[HSE06] PbCl2 (lead dichloride), atomically thin sheet, uniaxial Δa/a0 = +1% at fixed transverse dimensions, with a the shortest lattice vector: valence band maximum below the vacuum level = 7.90 eV
[optB88-vdW] WS2, sheet: valence band maximum below the vacuum level = 5.92 eV
[LDA] SnPtSe4, sheet, +1.2% uniaxial strain in its plane, at right angles to a shortest lattice vector: valence band maximum below the vacuum level = 5.57 eV
[PBE0@PBE] SnPtS2Se2, atomically thin sheet, in-plane uniaxial ε = +0.5%, ⊥ shortest lattice translation (remark: doubtful): valence band maximum below the vacuum level = 6.35 eV
[PBEsol+D3(BJ)+SOC] CdI2 (cadmium diiodide), atomically thin sheet: valence band maximum below the vacuum level = 5.89 eV
[WC] AuBr (aurous bromide), atomically thin sheet, in-plane uniaxial ε = +6%, ⊥ shortest lattice translation: valence band maximum below the vacuum level = 5.20 eV
[r²SCAN] Hg2ClBr3, sheet: valence band maximum below the vacuum level = 7.65 eV
[r²SCAN] SnO (tin(II) oxide), atomically thin sheet, uniaxial ε = -3% along the shortest lattice translation: valence band maximum below the vacuum level = 5.73 eV